DFT results

r2SCAN meta-GGA predicts that NiPtZnIn (F-43m) has a 400–700 nm absorption cross section per volume of a sphere in water in the small-particle limit of 22 μm²/μm³ and a 700–1350 nm absorption cross section per volume of a sphere in water in the small-particle limit of 7.4 μm²/μm³. r²SCAN+rVV10 predicts that monoclinic Ta4Pd3Te16 (#12) has a 400–700 nm absorption cross section per volume of a sphere in water in the small-particle limit of 16 μm²/μm³ and a 700–1350 nm absorption cross section per volume of a sphere in water in the small-particle limit of 5.0 μm²/μm³. r2SCAN meta-GGA gives Sc2Pt2Bi (P4/mbm) a 400–700 nm absorption cross section per volume of a sphere in water in the small-particle limit of 17 μm²/μm³ and a 700–1350 nm absorption cross section per volume of a sphere in water in the small-particle limit of 3.2 μm²/μm³. r2SCAN meta-GGA gives orthorhombic Ba3Ag2Au (#65) a 400–700 nm absorption cross section per volume of a sphere in water in the small-particle limit of 23 μm²/μm³ and a 700–1350 nm absorption cross section per volume of a sphere in water in the small-particle limit of 18 μm²/μm³. r2SCAN meta-GGA predicts that tetragonal NdAgAs2 (#129) has a 400–700 nm absorption cross section per volume of a sphere in water in the small-particle limit of 17 μm²/μm³ and a 700–1350 nm absorption cross section per volume of a sphere in water in the small-particle limit of 7.6 μm²/μm³. r2SCAN meta-GGA predicts that Ti4ZnAlN2 (P-6m2) has a 400–700 nm absorption cross section per volume of a sphere in water in the small-particle limit of 15 μm²/μm³ and a 700–1350 nm absorption cross section per volume of a sphere in water in the small-particle limit of 5.4 μm²/μm³. r2SCAN meta-GGA gives ZrSi2 (Cmmm) a 400–700 nm absorption cross section per volume of a sphere in water in the small-particle limit of 11 μm²/μm³ and a 700–1350 nm absorption cross section per volume of a sphere in water in the small-particle limit of 3.8 μm²/μm³. r2SCAN meta-GGA gives orthorhombic ZrPt5 (#65) a 400–700 nm absorption cross section per volume of a sphere in water in the small-particle limit of 11 μm²/μm³ and a 700–1350 nm absorption cross section per volume of a sphere in water in the small-particle limit of 4.9 μm²/μm³. r2SCAN meta-GGA predicts that orthorhombic InSn5 (#65) has a 400–700 nm absorption cross section per volume of a sphere in water in the small-particle limit of 4.0 μm²/μm³ and a 700–1350 nm absorption cross section per volume of a sphere in water in the small-particle limit of 1.4 μm²/μm³. r²SCAN+rVV10 predicts that monoclinic NiCoTe4 (#12) has a 400–700 nm absorption cross section per volume of a sphere in water in the small-particle limit of 18 μm²/μm³ and a 700–1350 nm absorption cross section per volume of a sphere in water in the small-particle limit of 4.8 μm²/μm³. r²SCAN+rVV10 gives rhombohedral CaHfBi2 (#166) a 400–700 nm absorption cross section per volume of a sphere in water in the small-particle limit of 14 μm²/μm³ and a 700–1350 nm absorption cross section per volume of a sphere in water in the small-particle limit of 4.6 μm²/μm³. r2SCAN meta-GGA predicts that trigonal Sc4Pt2Zn3 (#164) has a 400–700 nm absorption cross section per volume of a sphere in water in the small-particle limit of 24 μm²/μm³ and a 700–1350 nm absorption cross section per volume of a sphere in water in the small-particle limit of 4.6 μm²/μm³. r2SCAN meta-GGA gives hexagonal CeZnGa (#194) a 400–700 nm absorption cross section per volume of a sphere in water in the small-particle limit of 20 μm²/μm³ and a 700–1350 nm absorption cross section per volume of a sphere in water in the small-particle limit of 5.5 μm²/μm³. r2SCAN meta-GGA gives BaPtZn2Ga (Imm2) a 400–700 nm absorption cross section per volume of a sphere in water in the small-particle limit of 24 μm²/μm³ and a 700–1350 nm absorption cross section per volume of a sphere in water in the small-particle limit of 4.0 μm²/μm³. r2SCAN meta-GGA gives RuNb4S8 (P63/mmc) a 400–700 nm absorption cross section per volume of a sphere in water in the small-particle limit of 8.5 μm²/μm³ and a 700–1350 nm absorption cross section per volume of a sphere in water in the small-particle limit of 5.6 μm²/μm³. r2SCAN meta-GGA gives tetragonal CuAl (#129) a 400–700 nm absorption cross section per volume of a sphere in water in the small-particle limit of 8.3 μm²/μm³ and a 700–1350 nm absorption cross section per volume of a sphere in water in the small-particle limit of 3.1 μm²/μm³.